DFT results

La2CoCrO6 in P21/c by r2SCAN+U => magnetization M 0.30 μ_B/atom
cubic Ca$_2$Sn in Fm$\bar{3}$m by PBE => mass per unit volume 3.05 g/cm^3, E$_{coh}$ 2.95 eV per atom; vs expt.: Ca2Sn (Pnma): density 3.47 g/cm³ (single crystal, 273 K)
Cu1 Fe1 O4 Si1 in Fdd2 by r2SCAN+rVV10 => calculated minimum direct energy gap 0.23 eV
F3 Sb1 in Ama2 by r2SCAN+rVV10 => magnetization M 0.00 μ_B/atom